First-principles data

Formula; Symmetry; System; Theory; Remark; E_f [eV/atom]; experimental value
Zr3Fe6Sn2C; P-3m1; -; LDA; doubtful: it includes the strain energy of another functional's geometry; 0.02; -
ZrPtAs2Cl2; P2/m; -; optB88-vdW; doubtful: it includes the strain energy of another functional's geometry; -0.57; -
YFe4Si2; Pmn21; -; PBE; -; -0.47; -
Cu4FeAs2O10; P-1; -; PBE+U; -; -1.28; -
MgCu2-type ZrV2; -; -; PBE; -; 0.04; -
NaSb; P63/mmc; -; PET-OMat-S (machine-learned potential); -; 0.31; NaSb (monoclinic, P21/c): formation enthalpy = -0.343 eV/atom (298 K)
CdCuSSe; Pmm2; -; r2SCAN; doubtful: it includes the strain energy of another functional's geometry; -0.42; -
TaSi3C3Sn; P3m1; -; r2SCAN+rVV10; doubtful: it includes the strain energy of another functional's geometry; 0.37; -
Mn3SnN; R-3m; -; r2SCAN; doubtful: it includes the strain energy of another functional's geometry; -0.32; -
ordered In0.25Ga0.75Se0.5S0.5; P3m1; -; PBE+D3(BJ); -; -0.61; -
In2GaSbAs4; I-4; -; PBE+D3(BJ); doubtful: it includes the strain energy of another functional's geometry; 0.02; -
MoCoAl2; P4/mmm; -; MACE-MPA-0 (machine-learned potential); -; -0.34; -
ordered Na0.5Li0.5Ta0.5Nb0.5O3; R3; -; MACE-MPA-0+D3(BJ) (machine-learned potential); -; -2.75; -
LaLuAl2O6; Imm2; -; PBEsol; -; -3.33; -
ThCo2Ge2; P4/nmm; spins ferromagnetic; LDA; -; -0.69; -
NbZrTaSe6; P3m1; -; PBEsol; doubtful: it includes the strain energy of another functional's geometry; -0.66; -
ordered In0.6Ga0.4P0.2As0.8; R3m; -; PBE+D3(BJ); -; -0.22; -
Er9Ho3Mn2Bi4; Pm; -; PBE; -; -0.40; -
Al2TaNbSe8; C2/m; -; SevenNet-0 (machine-learned potential); -; -0.64; -
InSn; P63/mmc; -; revTPSS; -; 0.08; -
Li2MnGe2; Imma; -; PBE; -; -0.10; -
Ti3Pt3GeSi2; P-6; -; PBE; doubtful: it includes the strain energy of another functional's geometry; -0.87; -
Zr2MoN3; P-3m1; -; MS2; doubtful: it includes the strain energy of another functional's geometry; -1.29; -
Ga5NP4; R3m; -; MACE-MPA-0 (machine-learned potential); -; -0.32; -